Simulation summary

According to the study of a defect (r²SCAN, against HSE06's band edges), N on O's site in KAgV2O6 in C2/c has a defect's formation energy in mid-gap, under the growth that favours it of 4.33 eV.

At the the study of a defect (r²SCAN, against HSE06's band edges) level, a Si-for-P substitution (Si$_{P}$) in KMg$_2$PTe in C2/m shows a defect's formation energy in mid-gap, under the growth that favours it of 1.42 eV, a peak energy of the acceptor's emission of 1.01 eV and a defect's classical barrier to capture of 0.59 eV.